Relaxed structures from a DFT study of Pd on Ge's site at the 30° Shockley partial in Ge (Fd-3m)

They can include metastable forms and reference structures, such as a clean host or a free molecule. Learned potentials proposed many of the starting structures, and made any amorphous part.

The defect in the dipole's cell (Ge575Pd, charge -1, net moment 1 μB), relaxed in r2SCAN:
576
Lattice="21.4749 -19.7064 0.976 20.3655 19.7064 -0.8394 0 0 16.0607" pbc="T T T"
Ge 12.512 9.424 -0.336
Ge 28.774 10.248 -0.276
Ge 17.226 6.145 -0.161
Ge 26.502 6.956 -0.175
Ge 26.475 9.407 -0.193
Ge 14.851 10.239 -0.219
Ge 14.872 12.71 -0.201
Ge 17.282 3.687 -0.089
Ge 24.257 3.682 -0.063
Ge 24.194 6.137 -0.127
Ge 19.548 6.959 -0.13
Ge 19.525 9.418 -0.15
Ge 21.845 10.234 -0.144
Ge 21.849 12.694 -0.118
Ge 17.211 13.523 -0.131
Ge 24.166 13.513 -0.144
Ge 17.266 15.986 -0.056
Ge 24.201 15.97 -0.08
Ge 21.952 2.86 -0.041
Ge 19.609 16.808 -0.03
Ge 19.753 -0.416 0.094
Ge 15.2 0.404 0.077
Ge 22.053 0.404 0.079
Ge 19.893 -2.87 0.197
Ge 12.935 -0.43 0.155
Ge 12.97 -2.901 0.287
Ge 26.912 -2.853 0.286
Ge 29.328 -6.949 0.431
Ge 10.747 -6.303 0.459
Ge 31.658 -6.088 0.532
Ge 10.74 -3.897 0.458
Ge 31.681 -3.594 0.481
Ge 8.411 -7.026 0.585
Ge 6.139 -2.896 0.7
Ge 34.056 -2.828 0.787
Ge 6.199 -0.41 0.873
Ge 34.12 -0.348 1.002
Ge 3.941 0.427 0.97
Ge 41.264 -0.425 1.113
Ge 38.97 0.416 1.167
Ge 4.229 2.886 1.198
Ge 6.6 3.686 1.279
Ge 6.646 6.154 1.367
Ge 34.547 3.771 1.471
Ge 34.585 6.208 1.527
Ge 8.995 6.94 1.58
Ge 11.344 10.272 1.643
Ge 32.317 2.797 1.74
Ge 13.712 6.137 1.748
Ge 29.967 6.998 1.681
Ge 29.946 9.439 1.698
Ge 9.598 -0.654 1.793
Ge 11.435 2.81 1.754
Ge 13.756 3.671 1.835
Ge 27.676 6.141 1.818
Ge 16.041 6.96 1.829
Ge 16.027 9.425 1.803
Ge 25.316 10.225 1.822
Ge 25.313 12.675 1.843
Ge 18.463 2.862 1.944
Ge 25.435 2.865 1.944
Ge 27.735 3.685 1.885
Ge 20.716 6.137 1.888
Ge 23.03 6.953 1.88
Ge 23.004 9.408 1.86
Ge 18.357 10.24 1.853
Ge 18.369 12.702 1.879
Ge 20.697 13.519 1.898
Ge 25.567 0.409 2.044
Ge 20.776 3.68 1.952
Ge 20.745 15.979 1.969
Ge 23.07 16.805 1.951
Ge 16.291 -0.42 2.138
Ge 23.265 -0.416 2.073
Ge 11.748 0.382 2.135
Ge 18.591 0.408 2.098
Ge 18.757 -16.815 2.178
Ge 21.081 -15.988 2.162
Ge 21.135 -13.527 2.242
Ge 21.075 -3.688 2.214
Ge 16.424 -2.876 2.227
Ge 23.389 -2.871 2.222
Ge 30.337 -0.303 2.208
Ge 16.526 -12.685 2.296
Ge 23.462 -12.708 2.26
Ge 16.528 -10.235 2.328
Ge 23.483 -10.244 2.295
Ge 18.839 -9.416 2.289
Ge 25.813 -9.428 2.345
Ge 18.816 -6.962 2.279
Ge 25.808 -6.961 2.328
Ge 14.173 -6.167 2.345
Ge 21.13 -6.144 2.27
Ge 14.13 -3.712 2.292
Ge 28.12 -3.657 2.327
Ge 28.139 -6.132 2.411
Ge 9.581 -3.011 2.432
Ge 30.455 -2.781 2.432
Ge 30.491 -10.28 2.513
Ge 11.897 -9.464 2.455
Ge 11.882 -7.025 2.478
Ge 32.833 -6.947 2.575
Ge 7.255 -6.22 2.611
Pd 32.566 0.497 2.599
Ge 7.276 -3.78 2.652
Ge 35.175 -6.142 2.762
Ge 35.205 -3.667 2.826
Ge 7.574 0.374 2.797
Ge 37.568 -2.878 2.924
Ge 2.824 -0.428 2.97
Ge 0.539 0.417 3.025
Ge 37.714 -0.403 3.116
Ge 35.397 0.453 3.154
Ge 7.8 2.823 3.269
Ge 35.679 2.906 3.429
Ge 10.176 6.081 3.625
Ge 33.424 7.001 3.558
Ge 10.172 3.583 3.686
Ge 31.133 3.822 3.668
Ge 31.099 6.243 3.687
Ge 12.511 6.94 3.727
Ge 12.513 9.425 3.68
Ge 28.791 10.232 3.735
Ge 26.512 6.962 3.831
Ge 26.481 9.413 3.818
Ge 14.848 10.251 3.794
Ge 14.861 12.727 3.81
Ge 14.953 2.853 3.887
Ge 28.887 2.877 3.902
Ge 17.276 3.678 3.928
Ge 24.262 3.68 3.946
Ge 17.22 6.139 3.855
Ge 24.205 6.137 3.885
Ge 19.543 6.956 3.885
Ge 19.524 9.416 3.863
Ge 21.846 10.234 3.869
Ge 21.857 12.694 3.892
Ge 17.202 13.532 3.882
Ge 24.177 13.513 3.867
Ge 24.222 15.973 3.928
Ge 21.958 2.861 3.97
Ge 17.248 15.997 3.955
Ge 19.589 16.815 3.985
Ge 19.801 -0.414 4.096
Ge 26.641 -0.417 4.105
Ge 15.077 0.401 4.125
Ge 22.101 0.406 4.078
Ge 28.908 0.405 4.066
Ge 22.214 -16.817 4.162
Ge 17.622 -15.978 4.21
Ge 24.554 -15.988 4.189
Ge 17.597 -3.696 4.235
Ge 19.901 -2.87 4.209
Ge 12.769 -0.456 4.233
Ge 17.666 -13.522 4.284
Ge 24.616 -13.527 4.271
Ge 19.98 -12.701 4.258
Ge 26.956 -12.716 4.34
Ge 19.992 -10.243 4.293
Ge 15.365 -9.426 4.346
Ge 22.312 -9.427 4.298
Ge 15.346 -6.975 4.34
Ge 22.294 -6.969 4.287
Ge 17.651 -6.15 4.288
Ge 24.615 -6.156 4.318
Ge 24.568 -3.698 4.253
Ge 12.972 -2.904 4.308
Ge 26.882 -2.865 4.292
Ge 13.067 -10.273 4.429
Ge 26.984 -10.246 4.367
Ge 29.333 -6.949 4.447
Ge 29.323 -9.432 4.491
Ge 10.7 -6.175 4.482
Ge 10.684 -3.712 4.489
Ge 31.679 -3.603 4.492
Ge 8.407 -7.026 4.599
Ge 31.669 -6.094 4.551
Ge 6.183 -2.927 4.704
Ge 34.052 -2.831 4.845
Ge 6.397 -0.46 4.818
Ge 4.094 0.407 4.931
Ge 32.154 0.641 5.04
Ge 41.168 -0.415 5.13
Ge 34.333 -0.386 5.227
Ge 38.86 0.422 5.18
Ge 4.252 2.876 5.199
Ge 6.614 3.678 5.273
Ge 6.656 6.149 5.371
Ge 34.563 3.77 5.471
Ge 34.58 6.206 5.545
Ge 32.263 2.991 5.648
Ge 9.001 6.939 5.59
Ge 29.96 7.002 5.734
Ge 29.945 9.441 5.736
Ge 11.345 10.271 5.66
Ge 11.406 2.792 5.784
Ge 13.703 6.124 5.768
Ge 27.664 6.156 5.841
Ge 16.035 6.953 5.843
Ge 16.025 9.421 5.812
Ge 25.315 10.221 5.836
Ge 13.74 3.652 5.855
Ge 27.711 3.703 5.89
Ge 20.719 6.136 5.899
Ge 23.032 6.952 5.889
Ge 23.003 9.407 5.873
Ge 18.356 10.236 5.863
Ge 18.372 12.7 5.883
Ge 25.308 12.671 5.863
Ge 20.701 13.519 5.905
Ge 18.469 2.861 5.955
Ge 25.419 2.865 5.968
Ge 20.78 3.68 5.964
Ge 20.752 15.98 5.968
Ge 23.079 16.808 5.953
Ge 16.328 -0.422 6.104
Ge 23.225 -0.419 6.126
Ge 30.187 -0.378 6.051
Ge 18.619 0.407 6.08
Ge 25.514 0.409 6.108
Ge 18.736 -16.817 6.201
Ge 21.066 -15.99 6.184
Ge 21.069 -3.692 6.232
Ge 16.428 -2.878 6.234
Ge 23.381 -2.874 6.24
Ge 21.125 -13.529 6.258
Ge 16.521 -12.688 6.308
Ge 23.453 -12.707 6.278
Ge 16.524 -10.238 6.343
Ge 23.477 -10.245 6.311
Ge 18.835 -9.42 6.306
Ge 18.811 -6.965 6.299
Ge 25.801 -6.967 6.342
Ge 21.124 -6.148 6.288
Ge 14.136 -3.715 6.313
Ge 28.094 -3.673 6.341
Ge 11.578 0.356 6.258
Ge 11.896 -9.468 6.44
Ge 25.807 -9.431 6.362
Ge 11.886 -7.03 6.441
Ge 14.178 -6.169 6.353
Ge 28.13 -6.141 6.422
Ge 30.42 -2.814 6.423
Ge 30.493 -10.281 6.527
Ge 32.836 -6.949 6.596
Ge 7.248 -6.226 6.631
Ge 9.549 -3.001 6.58
Ge 7.254 -3.789 6.699
Ge 35.178 -6.146 6.793
Ge 35.213 -3.672 6.868
Ge 2.876 -0.422 6.913
Ge 7.395 0.412 6.917
Ge 37.576 -2.879 6.956
Ge 0.581 0.417 6.973
Ge 37.724 -0.408 7.21
Ge 9.531 -0.648 7.254
Ge 35.421 0.454 7.312
Ge 7.765 2.845 7.3
Ge 35.647 2.917 7.461
Ge 10.167 6.084 7.644
Ge 33.426 7.014 7.579
Ge 10.154 3.59 7.707
Ge 31.145 3.726 7.719
Ge 31.127 6.179 7.717
Ge 12.507 6.938 7.744
Ge 12.515 9.421 7.694
Ge 28.774 10.248 7.749
Ge 26.473 9.411 7.837
Ge 14.854 10.237 7.808
Ge 14.878 12.708 7.822
Ge 14.968 2.853 7.899
Ge 28.864 2.897 7.904
Ge 17.284 3.685 7.94
Ge 17.228 6.143 7.866
Ge 24.192 6.138 7.903
Ge 19.55 6.958 7.898
Ge 26.498 6.962 7.852
Ge 19.526 9.418 7.876
Ge 21.847 10.234 7.883
Ge 21.851 12.693 7.907
Ge 17.218 13.519 7.894
Ge 24.167 13.512 7.882
Ge 24.202 15.97 7.944
Ge 29.021 0.447 8.04
Ge 21.947 2.86 7.99
Ge 24.251 3.683 7.965
Ge 17.277 15.981 7.964
Ge 19.618 16.808 7.995
Ge 19.75 -0.417 8.128
Ge 26.732 -0.411 8.107
Ge 15.204 0.404 8.109
Ge 22.048 0.404 8.113
Ge 22.227 -16.819 8.166
Ge 17.605 -15.982 8.235
Ge 24.568 -15.992 8.191
Ge 19.892 -2.872 8.227
Ge 12.938 -0.43 8.187
Ge 17.656 -13.524 8.303
Ge 24.622 -13.53 8.277
Ge 19.975 -12.705 8.276
Ge 26.963 -12.725 8.349
Ge 19.992 -10.246 8.309
Ge 22.312 -9.426 8.315
Ge 22.297 -6.967 8.303
Ge 24.619 -6.151 8.333
Ge 17.64 -6.149 8.305
Ge 17.589 -3.693 8.252
Ge 24.567 -3.691 8.269
Ge 12.971 -2.901 8.317
Ge 26.887 -2.866 8.312
Ge 26.986 -10.253 8.38
Ge 13.048 -10.246 8.447
Ge 15.359 -9.428 8.363
Ge 15.334 -6.978 8.359
Ge 29.323 -9.435 8.505
Ge 29.327 -6.95 8.461
Ge 10.748 -6.304 8.489
Ge 10.741 -3.897 8.488
Ge 31.662 -3.596 8.507
Ge 8.411 -7.026 8.613
Ge 31.662 -6.092 8.563
Ge 6.14 -2.897 8.726
Ge 34.036 -2.827 8.883
Ge 6.198 -0.41 8.892
Ge 3.941 0.428 8.985
Ge 41.293 -0.425 9.121
Ge 39.011 0.416 9.167
Ge 4.231 2.885 9.223
Ge 34.247 -0.373 9.336
Ge 6.601 3.685 9.307
Ge 6.647 6.153 9.396
Ge 34.56 3.77 9.517
Ge 34.58 6.208 9.565
Ge 8.996 6.939 9.61
Ge 29.953 7.021 9.72
Ge 29.94 9.456 9.735
Ge 11.347 10.268 9.672
Ge 9.595 -0.653 9.821
Ge 11.436 2.809 9.784
Ge 32.255 3.005 9.762
Ge 13.713 6.135 9.778
Ge 16.032 9.417 9.827
Ge 13.757 3.669 9.865
Ge 27.713 3.703 9.92
Ge 20.716 6.138 9.919
Ge 27.666 6.157 9.853
Ge 16.044 6.954 9.856
Ge 23.031 6.954 9.912
Ge 23.003 9.409 9.891
Ge 18.36 10.235 9.88
Ge 25.315 10.227 9.854
Ge 18.376 12.697 9.904
Ge 25.311 12.677 9.874
Ge 20.703 13.516 9.925
Ge 18.464 2.863 9.976
Ge 25.42 2.867 9.979
Ge 20.777 3.681 9.985
Ge 20.754 15.975 9.993
Ge 23.077 16.805 9.978
Ge 23.248 -0.417 10.119
Ge 30.086 -0.39 10.107
Ge 18.595 0.408 10.135
Ge 25.542 0.411 10.094
Ge 18.762 -16.817 10.206
Ge 21.084 -15.986 10.191
Ge 21.071 -3.69 10.246
Ge 16.294 -0.419 10.172
Ge 11.746 0.382 10.165
Ge 21.136 -13.527 10.27
Ge 16.522 -12.687 10.33
Ge 23.463 -12.709 10.289
Ge 23.48 -10.247 10.325
Ge 18.835 -9.42 10.32
Ge 18.813 -6.965 10.31
Ge 21.126 -6.147 10.301
Ge 14.131 -3.71 10.322
Ge 16.424 -2.875 10.258
Ge 23.383 -2.872 10.256
Ge 16.524 -10.237 10.359
Ge 25.809 -9.433 10.375
Ge 25.799 -6.968 10.358
Ge 14.173 -6.164 10.376
Ge 28.128 -6.146 10.441
Ge 28.086 -3.68 10.362
Ge 30.407 -2.821 10.446
Ge 32.243 0.646 10.395
Ge 30.493 -10.281 10.542
Ge 11.895 -9.459 10.487
Ge 11.882 -7.02 10.51
Ge 9.579 -3.01 10.461
Ge 32.842 -6.951 10.604
Ge 7.254 -6.22 10.641
Ge 7.274 -3.78 10.682
Ge 35.193 -6.165 10.796
Ge 7.567 0.373 10.825
Ge 35.239 -3.697 10.866
Ge 37.608 -2.895 10.956
Ge 2.843 -0.429 10.991
Ge 0.566 0.417 11.04
Ge 37.899 -0.435 11.166
Ge 35.642 0.402 11.241
Ge 7.799 2.821 11.298
Ge 35.7 2.886 11.465
Ge 33.431 7.011 11.597
Ge 10.171 3.581 11.716
Ge 31.11 3.882 11.746
Ge 10.175 6.078 11.655
Ge 31.094 6.29 11.733
Ge 12.514 9.421 11.71
Ge 12.511 6.936 11.757
Ge 14.855 10.23 11.82
Ge 28.789 10.238 11.773
Ge 14.877 12.698 11.836
Ge 14.952 2.854 11.918
Ge 28.879 2.892 11.924
Ge 17.22 6.139 11.886
Ge 24.204 6.139 11.92
Ge 19.543 6.957 11.917
Ge 26.509 6.967 11.87
Ge 19.524 9.417 11.895
Ge 26.478 9.418 11.853
Ge 21.846 10.235 11.901
Ge 21.857 12.694 11.924
Ge 17.215 13.514 11.913
Ge 24.177 13.514 11.899
Ge 21.959 2.863 12.006
Ge 17.275 3.679 11.96
Ge 24.263 3.682 11.987
Ge 17.273 15.975 11.987
Ge 24.222 15.973 11.96
Ge 19.61 16.806 12.014
Ge 19.805 -0.412 12.137
Ge 26.658 -0.41 12.147
Ge 22.106 0.409 12.128
Ge 28.927 0.423 12.1
Ge 22.223 -16.817 12.187
Ge 17.636 -15.98 12.241
Ge 24.561 -15.987 12.217
Ge 19.901 -2.868 12.243
Ge 15.075 0.401 12.156
Ge 17.671 -13.523 12.315
Ge 24.62 -13.525 12.3
Ge 19.986 -12.701 12.289
Ge 19.994 -10.243 12.324
Ge 22.314 -9.425 12.329
Ge 22.295 -6.966 12.318
Ge 24.617 -6.152 12.349
Ge 17.653 -6.148 12.319
Ge 17.598 -3.694 12.266
Ge 24.567 -3.693 12.287
Ge 12.971 -2.903 12.339
Ge 26.883 -2.861 12.333
Ge 12.767 -0.456 12.263
Ge 26.96 -12.715 12.369
Ge 26.987 -10.244 12.397
Ge 15.367 -9.42 12.378
Ge 15.347 -6.971 12.371
Ge 13.068 -10.264 12.461
Ge 29.326 -9.431 12.521
Ge 29.337 -6.946 12.475
Ge 10.698 -6.171 12.514
Ge 10.682 -3.709 12.52
Ge 31.69 -3.596 12.516
Ge 8.405 -7.021 12.634
Ge 31.675 -6.091 12.572
Ge 6.182 -2.927 12.736
Ge 34.089 -2.857 12.874
Ge 6.394 -0.46 12.852
Ge 4.09 0.406 12.967
Ge 32.338 0.634 12.966
Ge 34.489 -0.423 13.225
Ge 41.253 -0.427 13.167
Ge 38.981 0.417 13.221
Ge 4.253 2.875 13.23
Ge 6.614 3.677 13.304
Ge 6.656 6.148 13.402
Ge 34.595 3.771 13.503
Ge 34.595 6.209 13.576
Ge 9.001 6.938 13.62
Ge 32.301 2.986 13.654
Ge 11.345 10.272 13.687
Ge 11.404 2.792 13.814
Ge 13.701 6.124 13.799
Ge 29.966 7.005 13.788
Ge 16.025 9.417 13.847
Ge 29.946 9.445 13.775
Ge 13.738 3.652 13.886
Ge 27.727 3.7 13.936
Ge 20.718 6.138 13.932
Ge 27.671 6.153 13.874
Ge 16.034 6.951 13.876
Ge 23.031 6.954 13.924
Ge 23.002 9.408 13.906
Ge 18.356 10.234 13.898
Ge 25.314 10.222 13.871
Ge 18.374 12.697 13.923
Ge 25.306 12.672 13.897
Ge 20.702 13.517 13.94
Ge 30.307 -0.35 14.028
Ge 18.468 2.864 13.988
Ge 25.434 2.866 14.004
Ge 20.779 3.682 13.998
Ge 20.755 15.977 14.008
Ge 23.081 16.808 13.989
Ge 16.325 -0.421 14.135
Ge 18.615 0.41 14.114
Ge 18.762 -16.816 14.229
Ge 21.084 -15.983 14.211
Ge 23.262 -0.413 14.17
Ge 25.566 0.412 14.169
Ge 21.136 -13.524 14.289
Ge 16.533 -12.682 14.338
Ge 23.461 -12.701 14.308
Ge 23.484 -10.239 14.341
Ge 18.84 -9.416 14.337
Ge 18.815 -6.961 14.33
Ge 21.129 -6.143 14.32
Ge 14.136 -3.714 14.343
Ge 21.074 -3.686 14.264
Ge 16.427 -2.876 14.265
Ge 23.387 -2.869 14.275
Ge 11.575 0.356 14.288
Ge 16.529 -10.233 14.373
Ge 25.814 -9.423 14.392
Ge 25.811 -6.956 14.372
Ge 14.178 -6.167 14.384
Ge 28.117 -3.655 14.373
Ge 11.896 -9.462 14.472
Ge 11.885 -7.026 14.471
Ge 28.143 -6.129 14.451
Ge 30.453 -2.798 14.452
Ge 30.493 -10.282 14.557
Ge 32.835 -6.948 14.625
Ge 9.548 -3 14.612
Ge 7.246 -6.223 14.665
Ge 7.252 -3.787 14.733
Ge 35.189 -6.18 14.809
Ge 35.236 -3.721 14.884
Ge 37.592 -2.896 14.974
Ge 2.884 -0.423 14.963
Ge 0.592 0.415 15.033
Ge 7.391 0.412 14.953
Ge 37.817 -0.43 15.204
Ge 9.528 -0.648 15.287
Ge 35.549 0.442 15.28
Ge 7.763 2.845 15.333
Ge 35.676 2.911 15.492
Ge 33.434 7.015 15.606
Ge 10.153 3.59 15.738
Ge 10.166 6.084 15.675
Ge 31.155 6.136 15.746
Ge 31.217 3.663 15.786
Ge 12.505 6.94 15.774
Ge 14.967 2.853 15.93
Ge 28.912 2.886 15.934
Ge 29.207 0.45 16.124
Ge 22.231 -16.819 16.2
Ge 24.57 -15.992 16.223
Ge 26.856 -0.395 16.156
Ge 17.623 -15.977 16.257
Ge 17.667 -13.519 16.332
Ge 24.624 -13.529 16.309
Ge 19.984 -12.699 16.306
Ge 19.999 -10.24 16.339
Ge 22.319 -9.42 16.346
Ge 22.307 -6.959 16.333
Ge 17.641 -6.148 16.335
Ge 17.59 -3.692 16.282
Ge 24.585 -3.678 16.299
Ge 26.964 -12.724 16.38
Ge 26.987 -10.251 16.411
Ge 15.362 -9.428 16.393
Ge 15.335 -6.977 16.388
Ge 24.631 -6.141 16.364
Ge 13.051 -10.245 16.474
Ge 29.323 -9.434 16.535
